DFT results

Task: estimate the r2SCAN result for a Σ5(210) grain boundary in Cu with C at interstitial site 2 (2-fold supercell).
Answer: segregation energy per defect -0.94 eV, boundary energy 0.48 J/m², excess volume 0.568 Å and specific resistance 0.513 fΩ m²

Task: estimate the r²SCAN (VASP, on a learned potential's structure, cutoff ev: 450, mesh ang: 32, semicore: True) result for a Σ13(510) boundary in molybdenum decorated with oxygen at interstitial void 1.
Answer: segregation energy per defect -2.22 eV and boundary energy 0.56 J/m²